Within a collision-limit estimate on CCSD(T)//PBE0-D3(BJ), the gas-phase reaction Os(PF3)4 → Os(PF3)3 + PF3 (remark: not checked against measurements; a ground state's spin is unsure) is found to have a log10 of an upper bound on the high-pressure rate constant in s⁻¹ (200 °C) of -3.9, a log10 of an upper bound on the high-pressure rate constant in s⁻¹ (300 °C) of 0.2 and a log10 of an upper bound on the high-pressure rate constant in s⁻¹ (400 °C) of 3.1. Within HSE06 + one-dimensional multiphonon theory, the Au–H complex (Au$_\text{Si}$–H$_\text{i}$) in diamond cubic silicon (M$_{tot}$ = 1 μ_B at q = -1, M$_{tot}$ = 0 μ_B at q = -2) (remark: the carrier changes its orbital on the way; such values missed their lab check badly, and real capture can be far faster) is found to have a direct multiphonon capture cross-section at 300 K (electron capture at charge -1) of 2.4e-17 cm², a direct multiphonon capture cross-section at 150 K (electron capture at charge -1) of 1.3e-17 cm², a direct multiphonon capture cross-section at 450 K (electron capture at charge -1) of 2.9e-17 cm², a direct multiphonon capture coefficient at 300 K (electron capture at charge -1) of 4.9e-10 cm³/s and an activation energy of the capture cross-section near 300 K (electron capture at charge -1) of 0.02 eV. Within PBEsol on HSE06 geometries, an Ir interstitial defect (Ir$_\text{i}$) in α-quartz silicon dioxide [P3$_{2}$21] (charge +1, spin 1, about C2 symmetry, nucleus: Ir with 2 O at 2.08 Å, part of the defect and with the most spin) is found to have a net spin on the atom (in its Voronoi cell) of 1.609 electrons. Within DD-RSH-CAM, a F-for-O substitution (F$_\text{O}$) in indium gallium zinc oxide (ZnInGaO$_{4}$) [R3m] (Wyckoff 3a site, coordinated by 1 Ga and 3 Zn, mean neighbour distance 1.98 Å) is found to have a distance from the F atom to its nearest neighbour, Zn (charge +1) of 2.11 Å and a displacement of the F atom from the lattice site (charge +1) of 0.15 Å. Within r2SCAN + T-matrix and Boltzmann transport, a Hf-for-In substitution (Hf$_\text{In}$) in bixbyite indium(III) oxide (In position of site symmetry C2, defect charge +1, electron-phonon scattering not included) (remark: this method missed its lab check on dopants that give free carriers; the defect's scattering is probably a little low) is found to have a threshold defect concentration (lowering the lattice thermal conductivity at 300 K by 10%) of 2.6e+20 cm⁻³. the C54 TiSi2(001) / 3 atomic planes of N-terminated rock-salt TiN(111) / bcc Mo(110) junction (stack order bottom-up, domain matching of 7:18:20 surface cells, strains within 3.1%, in-plane rotations of close-packed directions of 15° and 0° across successive interfaces, axis convention a < b < c) was studied in LAK + Landauer transport (remark: the same calculation in r2SCAN missed its lab check on sharp joins of pure metals; an idealized interface; may not be converged), where its specific resistance equals 3.83 fΩ m², its mean electron reflection probability (incident from the lower TiSi2) equals 63.4 %, its mean electron reflection probability (incident from the upper Mo) equals 82.9 % and its Landauer conductance per area equals 0.1908 ×10¹⁵ S/m². Within r2SCAN+rVV10, one Pd atom on free-standing pristine monolayer 1H-MoS$_{2}$, at 2% biaxial tension (remark: not checked against measurements) is found to have a barrier to pass through the sheet from where it lands of 4.21 eV. A Ca self-interstitial (Ca$_\text{i}$) in calcium disilicide (CaSi$_{2}$) [R$\bar{3}$m] (interstitial void site, not a split interstitial, lowest-energy configuration found) was studied in RPBE + dilute-defect thermodynamics with r2SCAN vibrations (remark: not checked against measurements), where its log10 of the equilibrium concentration per lattice site at 400 °C (stoichiometric crystal) equals -27.1, its log10 of the equilibrium concentration per lattice site at 400 °C (0.2 at.% excess Ca) equals -20.8 and its log10 of the equilibrium concentration per lattice site at 400 °C (0.2 at.% excess Si) equals -30.2.